First-principles data

At the r²SCAN+rVV10 level, a surface Ti atom (bonded to 5 N, and to C of the adsorbate; level with the adsorbate-free surface's top heavy atom) beside the adsorbed product of the step Ru(dmbd)(CO)3 → Ru(dmbd)(CO)2* + CO* (dmbd = 2,3-dimethylbutadiene) on clean TiN(100) surface (coverage 0.86 per nm²) (remark: the product may have lower forms) shows a shortest Ti–N bond length of 2.11 Å, a largest bonded Ti–N distance of 2.14 Å and a bond length between surface Ti and adsorbate C of 2.18 Å.

At the r²SCAN+rVV10 level, a Ti atom (in C8H25N4Ti, which has no bond to the surface; bonded to 4 N) of reacted Ti(NMe2)4 (turned into C8H25N4Ti (with H from the slab, with no bond to the surface)) on Ru(0001) with 1 ML of H in fcc sites (coverage 0.99 per nm²) (remark: other products may be lower) shows a shortest Ti–N bond length of 1.86 Å, a largest bonded Ti–N distance of 2.17 Å and a vertical distance above the highest heavy atom of the adsorbate-free surface of 4.7 Å.